Q: What does PBEsol give for the (010) face of ZrMo3C2N2 (#12) (thickness t = 5.9 Å)?
A: The surface formation energy is 2.6 J/m^2.

Q: What does PBEsol give for TiV2Ir (#40)?
A: The near-Fermi-level density of states (DOS, window half-width ≈ 0.2 eV) is 0.742 states/eV per atom, the Hill shear modulus is 107.9 GPa, the isotropic Young's modulus in the Voigt–Reuss–Hill (VRH) scheme is 280.2 GPa, the Poisson's ratio from the Hill-averaged bulk and shear moduli is 0.299, the vL (polycrystal) is 6.051 km s⁻¹ and the transverse wave speed cT in a polycrystalline solid is 3.241 km s⁻¹.